First-principles data

D022 Al₃V (space group I4/mmm), uniaxial strain ∥ [110]: -1.6%; PBEsol; mean transverse normal strain 0.181 %
tetragonal LaC₂, uniaxial strain ∥ [110]: +1%; PBEsol; mean transverse normal strain -0.161 %
Be (space group P63/mmc), -2.4% uniaxial strain along [0001]; PBEsol; mean transverse normal strain 0.146 %
silver subfluoride (Ag2F) (space group P-3m1), +1% uniaxial strain along [1-100]; PBEsol; mean transverse normal strain -0.326 %
wurtzite ZnO (space group P63mc), -2% uniaxial strain along [0001]; PBEsol; mean transverse normal strain 0.679 %
AlBNAs (space group R3m), uniaxial strain ∥ [0001]: -2%; PBEsol; mean transverse normal strain 0.267 %
CuAu-ordered AlGaAs₂ (space group P4̄m2), uniaxial strain ∥ [001]: -3.6%; PBEsol; mean transverse normal strain 1.223 %
NiAs-type ScTe, uniaxial strain ∥ [0001]: +2.4%; PBEsol; mean transverse normal strain -1.074 %
AlNb₂C MAX phase (space group P6₃/mmc), uniaxial strain ∥ [0001]: +2.4%; PBEsol; mean transverse normal strain -0.645 %
AlGaN₂ (space group R3̄m), uniaxial strain ∥ [0001]: +1.6%; PBEsol; mean transverse normal strain -0.168 %
hexagonal InGaO3 (space group P63/mmc), +1.6% uniaxial strain along [0001]; PBEsol; mean transverse normal strain -0.467 %
Zn₂MgO₃ (space group I4̄m2), uniaxial strain ∥ [001]: +1.5%; PBEsol; mean transverse normal strain -0.628 %
WC-type MoP, uniaxial strain ∥ [0001]: +1.6%; PBEsol; mean transverse normal strain -0.520 %
ScAlN2 (space group P4/mmm), +3.6% uniaxial strain along [110]; PBEsol; mean transverse normal strain -0.782 %
ScCuS2 (space group P3m1), +0.8% uniaxial strain along [0001]; PBEsol; mean transverse normal strain -0.213 %